Simulation summary

| formula | method | remark | Em of the substitutional Al–Cu vacancy pair along [-111] [eV] | Em of the substitutional Al–Cu vacancy pair along [1-45] [eV] | Al interstitial(cy) migration barrier along [-111] [eV] | Al interstitial(cy) migration barrier along [1-45] [eV] |
|---|---|---|---|---|---|---|
| Al diffusion along the Σ7 (321)[-111] symmetric tilt grain boundary in fcc Cu | r²SCAN | this method missed its lab check | 0.80 | 0.80 | 0.96 | 0.96 |